Calculated properties

At the r2SCAN meta-GGA level, Y3TaRu4 [P4/mmm] shows an interband ε$_2$ at 3 eV of 15 and an interband ε$_2$ at 5 eV of 12.
According to r2SCAN meta-GGA, tetragonal Pt$_7$SnSb$_2$ [I4/mmm] has an interband ε$_2$ at 0.5 eV of 55, an interband ε$_2$ at 0.75 eV of 74, an interband ε$_2$ at 1 eV of 64, an interband ε$_2$ at 1.25 eV of 49, an interband ε$_2$ at 1.5 eV of 38 and an interband ε$_2$ at 2 eV of 21.